Computed values

According to DFT (r2SCAN), single hydrogen atom at an oxygen vacancy site in amorphous In-Ga-Zn oxide, cation ratio In:Ga:Zn = 3:1:1 (Fermi energy set to the CBM, with respect to ½O$_2$ and ½H$_2$) (remark: a learned potential made the glass; not checked against measurements) has a standard deviation of the defect formation energy across sites (q = +1) of 0.40 eV.

At the rev-vdW-DF2 level, the band of the O-H stretch of OH bonded to Hf (the 2nd highest in wavenumber of 3 such; one mode per cell) at the reacting site before the step Hf-O-H* + SiCl4 → Hf-O-SiCl3* + HCl (earlier: HfCl4 binds at O-H and loses Cl as HCl, then H2O replaces the grafted group's Cl with OH, releasing HCl (three times)) on α-cristobalite SiO2(101) with 4.9 single silanols per nm² (1.6 nm² cell) (remark: such values missed their lab check in r2SCAN+rVV10) shows a ν̃_harm of 3728 cm^-1.

At the r2SCAN ΔSCF level, an In atom (with a share of the trapped electrons; neighbours O at 2.21, 2.22, 2.25 and 2.36 Å; nearest metal Zn at 2.72 Å; 1.84 Å from the defect) at an O vacancy holding one H (charge -1; as H on metal; the missing O was bonded to 3 In and 1 Zn; nearest metals Zn at 1.8 Å, In at 1.8 Å, In at 2.2 Å, Zn at 2.9 Å and In at 3.2 Å) in amorphous indium zinc oxide with an atomic In:Zn ratio of 2:1 (remark: not checked against measurements; a learned potential made the glass; it may ionize in a larger cell; metals trap two of the electrons, and in HSE06 such forms are almost never as stable as charge +1; without the cell's charged background, about 0.2 eV higher per unit of positive charge) shows an In 3d core-level binding energy shift relative to the In average in the defect-free film of -0.20 eV.

At the LDA on r2SCAN+rVV10 geometries level, a free-standing (111) slab of polar orthorhombic (Pca21) HfO$_2$ with 3 cation layers (polar c axis, optimized in-plane lattice constants, as-cut surface areas used, unpassivated) (remark: not checked against measurements) shows a total energy of the corresponding bulk phase relative to the bulk m-phase (P21/c) of 48.6 meV per cation and a vacuum-level shift on going from the negatively to the positively polarised face of -1.27 eV.

At the RPBE//r2SCAN+rVV10 level, the etch step (*Si)2SiCl2 + Cl(g) → (*Si)SiCl3 + *Si• (Cl• breaking the Si-Si back bond; once the site has reacted with 1 Cl2) on Si(100)-(2×1), with one Cl on each dimer atom (1.18 nm² cell) (remark: not checked against measurements; includes the strain of a crowded layer; without the halogen atom's spin-orbit coupling) shows an adsorption energy E$_{ads}$ prior to reaction, with negative values for exothermic adsorption of -0.31 eV.

At the ωB97M-V/SMD//B3LYP-D4 level, the aqueous cleavage of the Si-O bond of SiF3-OSi(OH)3 (a cluster model of SiO2) by water (helped by NH4⁺) (3 further explicit waters, etchant at 1 mol/L, an alternative to the lowest path found, associative path) (remark: this method missed its lab check) shows a largest free energy barrier at 25 °C measured from the reactants or any preceding minimum of 40.8 kJ mol⁻¹.

According to r2SCAN+rVV10, a surface Mo atom (bonded to 10 Mo, and to 2 F and N of the adsorbate; 0.1 Å above the adsorbate-free surface's top heavy atom) beside reacted NF3 (split into N (on Mo) and 3 × F (on Mo)) on bare Mo(110) (coverage 0.89 per nm²) (remark: other products may be lower) has a d$_{min}$(Mo–Mo) of 2.66 Å, a largest bonded Mo–Mo distance of 3.20 Å, a shortest Mo–F bond length to the adsorbate of 2.24 Å, a longest Mo–F(ads) bond length of 2.28 Å and a r(Mo_surf–N_ads) of 2.38 Å.

According to DFT-LDA, wurtzite AlN with 16.7% Ca and 16.7% Hf on the cation sublattice ((0001) monodomain film, in-plane biaxial strain -3%, a single quasi-random Al$_{32}$Ca$_8$Hf$_8$N$_{48}$ configuration) (remark: not checked against measurements) has a piezoelectric coefficient e$_{33}$ of 1.19 C/m2, a piezoelectric coefficient e$_{31}$ of -0.87 C/m2, a piezoelectric coefficient e$_{15}$ of -0.61 C/m2 and a thin-film piezoelectric stress constant e31,f (clamped) of -1.42 C/m2.